tetragonal Pd₄Pt₄Cu in I4/mmm, tetragonal; r²SCAN; states at Fermi level with spin-orbit coupling 1.34 per eV per atom
orthorhombic La₄RuPt₂ in Pbam, orthorhombic; r²SCAN; states at Fermi level with spin-orbit coupling 0.53 per eV per atom; cohesive energy with spin-orbit coupling 5.35 eV/atom
Pd3CrTe8 in C2/m; r2SCAN+rVV10; states at Fermi level with spin-orbit coupling 0.32 per eV per atom
monoclinic SrPd₂Bi₃ in C2/m, monoclinic; r2SCAN+rVV10; states at Fermi level with spin-orbit coupling 0.48 per eV per atom